{"compound": "InGaZnO4 (amorphous, quench rate = 3 K/ps)", "system": "O atom (bonded to 1 In and 3 Zn; 3.18 Å from the defect) at interstitial H (charge +1; as a hydroxyl; nearest metals Zn at 2.3 Å, In at 2.7 Å, In at 2.7 Å, In at 2.8 Å and Zn at 3.0 Å)", "method": "HSE06 on r2SCAN geometries", "remark": "such values missed their lab check; a learned potential made the glass", "oxygen-17 quadrupolar coupling C_Q [MHz]": -2.66}